Computed values

[GGA-PBE] (110)-oriented chalcopyrite copper aluminium diselenide surface, 3.9 Å film (remark: doubtful: it includes the strain energy of another functional's geometry): specific surface energy = 0.34 J/m²
[SevenNet-l3i5 (machine-learned potential)] (001)-oriented monoclinic Ga2Ge2O7 surface (C2/c), 13.9 Å film: specific surface energy = 0.84 J/m²
[r2SCAN+D3(BJ)] (100)-oriented tetragonal PdHf2 surface (I4/mmm), 9.8 Å film (remark: doubtful: it includes the strain energy of another functional's geometry): specific surface energy = 2.54 J/m²
[GGA-PBE] Li4BaN2 (I41/amd), (110) surface, 5.5 Å film: specific surface energy = 0.90 J/m²